crystal & space group & functional & result \\
\hline
ScNbPt2Sn2 & No. 31 & HSE06 & electronic part of the relative permittivity (εel) 16.3; refr. index 4.04; birefringence Δn 0.029; electronic zero-frequency reflectivity R(0) 0.364; electronic polarizability 24.9 Å³ per formula unit \\
Sr3Mn2O6 & No. 139 & r2SCAN+U & isochoric specific heat capacity (298 K) 0.483 J/(g K) \\
niocalite (Ca7NbSi4O17F) & - & r²SCAN & refractive index for light polarized along the b axis 1.719; index of refraction (polarization at polar angle 15° from z, azimuth 180° from x) 1.728; index of refraction (polarization at polar angle 75° from z, azimuth 0° from x) 1.737 \\
ZnCoSnO4 & No. 74 & r2SCAN+U & energy above the hull (EAH) 0.0 meV per atom; D_calc 6.29 g/cm³; heat of formation with spin-orbit effects included -1.695 eV atom⁻¹ \\